Computed values

With rev-vdW-DF2, we obtain for Co(CH3NC(CH3)NCH2)(Me-amd) adsorbed on Al/Co-terminated CoAl(110) (Me-amd: N,N'-dimethylacetamidinate) a shortest bond from adsorbate Co to surface Co of 2.26 Å, a shortest bond from adsorbate Co to surface Al of 2.61 Å, a shortest bond from adsorbate C to surface Co of 2.05 Å, a shortest bond from adsorbate C to surface Al of 2.43 Å, a shortest bond from adsorbate H to surface Co of 1.65 Å and a shortest bond from adsorbate N to surface Al of 2.00 Å. With rev-vdW-DF2, we obtain for the Co(C2H4)/Co(0001) adsorption system a shortest bond from adsorbate Co to surface Co of 2.25 Å, a longest Co-C bond length within the adsorbate of 2.05 Å, a C-H bond length within the adsorbate of 1.09 Å and a C-C bond length within the adsorbate of 1.40 Å.